First-principles data

Calculations on the second transition state in the aqueous cleavage of the Al-F bond of AlF2(H2O)3-F by F⁻ (3 further explicit waters, etchant at 1 mol/L, a path on which the metal first binds the new group; at this point: Al-F breaks) with ωB97M-V/SMD//B3LYP-D4 yield a Wiberg bond order between the central Al and the leaving F of 0.11, an IAO-derived charge of the aluminum center of 1.55 e and an intrinsic atomic orbital (IAO) charge of the departing fluorine of -0.65 e.